DFT results

Crystal & Space group & Case & Theory & Remark & Result \\
\hline
(010)-oriented NiPdSi2 surface & Pmn21 & 21.5 Å film & vdW-DF2 & - & E_vac − EF 4.80 eV \\
(010)-oriented MgSiAs2 surface & Pna21 & 4.2 Å film & PBE & - & average nearest-neighbor distance 2.359 Å; film thickness measured between the outermost atomic centers 3.143 Å; minimum atomic pair distance r_min 2.257 Å \\
AlCoZr6Sb & P-62m & - & LDA & - & near-Fermi-level density of states (DOS, window half-width ≈ 0.4 eV) 0.939 states/eV per atom \\
NbBiS2Se2 & Pm & two-dimensional (2D) nanosheet, 3 layers & HSE06 & - & calculated smallest direct gap 0.548 eV \\
(110)-oriented AlN surface & Fm-3m & 15.7 Å film & LDA & doubtful: it includes the strain energy of another functional's geometry & E_surf 3.83 J/m^2 \\
Li4GeO4 & Cmcm & neutral V_Ge, 36-atom cell & AM05 & - & M_tot per cell 4 μ_B; largest local magnetic moment (spin contribution) 0.913 μ_B \\
Nb4TaN5 & P-6m2 & - & rev-vdW-DF2 & - & near-Fermi-level density of states (DOS, window half-width ≈ 0.4 eV) 0.149 states/eV per atom \\
SnCdTe3 & R3m & Sb_Sn, 14.3% Sb & r2SCAN & - & length of lattice vector a 4.349 Å; unit cell dimension c 28.07 Å; ⟨dNN⟩ (dopant site, 6-fold coordination) 3.111 Å; relative change in volume per atom 0.178 % \\
rock-salt YSb & - & Sn_Sb, 6.25% Sn & PBEsol & - & length of lattice vector a 6.119 Å; ⟨dNN⟩ (dopant site, 6-fold coordination) 3.057 Å; relative change in volume per atom 0.049 % \\
MnS & I-4m2 & neutral S_i, 32-atom cell, Mn-rich & r2SCAN & - & ΔEf 4.61 eV \\
(100)-oriented SnZnO3 surface & C2/m & 10.4 Å film & PBE & - & E_surf 0.91 J/m^2 \\
CdMnCl4 & C2/m & sheet, 1 layer & rev-vdW-DF2 & - & VBM depth below vacuum 6.56 eV \\